| Compound | Space group | Case | Theory | Remark | Result |
|---|---|---|---|---|---|
| trigonal Te | P3_121 | +1.5% axial strain in the [11-20] direction | PBE+D3(BJ) | - | energy relative to the unstrained structure 0.707 meV per atom; axial stress under uniaxial loading (tensile positive) 0.461 GPa |
| InBAlN3 | P21 | -1.2% uniaxial strain along [010] | PBEsol | - | V/N 10 Å3/atom |
| SbS2 | C2/c | - | PET-OMat-S+D3(BJ) (machine-learned potential) | - | V/N 23 Å3/atom |
| Ti2HfCN2 | P3m1 | - | rSCAN | doubtful: it includes the strain energy of another functional's geometry | formation energy per atom -1.7 eV per atom |
| SnSiO4 | P-42_1m | - | r2SCAN+D3(BJ)-ATM | - | bulk elastic modulus 250 GPa |
| Al4TeSeS2 | Fmm2 | - | PBE | doubtful: it includes the strain energy of another functional's geometry | formation energy per atom -0.4 eV per atom |
| Pd6SiGe2 | P3 | (0001)-plane biaxial strain: +0.8% | PBE | - | out-of-plane strain ε_⊥ for the (0001) orientation -1.480 % |
| Hf3SnO8 | Pmm2 | - | PBE | - | formation energy per atom -3.0 eV per atom |
| NaCu3F7 | C2/c | biaxially strained by -4.5% in the (010) plane, cell otherwise fixed | PBE | doubtful: the cells may be in different spin or electronic states, so their differences needn't come from the stated change | magnetic moment per atom 0.1 Bohr magnetons per atom |
| TlPbCl2Br | Pmma | at 3 GPa | HSE06@PBE | - | calculated energy gap 2.3 eV |
| Si2GeO6 | C2 | -1% uniaxial strain along [010] | PBE | - | calculated direct band gap 4.849 eV |
| SrBaHf2O6 | P4/mmm | - | SevenNet-l3i5 (machine-learned potential) | - | G_VRH 96.66 GPa; isotropic Young's modulus in the Voigt–Reuss–Hill (VRH) scheme 241.5 GPa; elastic stiffness constant C11 321.9 GPa; elastic stiffness constant C12 81.16 GPa; elastic stiffness constant C13 79.35 GPa; elastic stiffness constant C33 322.3 GPa |
| Fe13Sn3 | Pm-3m | at 10 GPa | PBEsol | - | cell parameter a 5.753 Å; density 9.436 g/cc; nearest-neighbor distance averaged over all atoms 2.429 Å; shortest center-to-vertex distance in the Sn coordination polyhedron 2.536 Å; maximum first-shell bond length around tin 2.536 Å; ΔV/V -5.064 % |
| demicheleite-(Br) (BiSBr) | Pnma | +3.6% uniaxial strain along [010], other dimensions held | PET-OMat-S+D3(BJ) (machine-learned potential) | - | energy relative to the unstrained structure 6.258 meV per atom; axial stress under uniaxial loading (tensile positive) 2.023 GPa |
| GeC7 | P-43m | - | LAK | - | V/N 7 Å3/atom |
| Ti2CSi | Pmc2_1 | - | RPBE | doubtful | DOS near E_F (about ±0.2 eV) 0.268 states/eV per atom |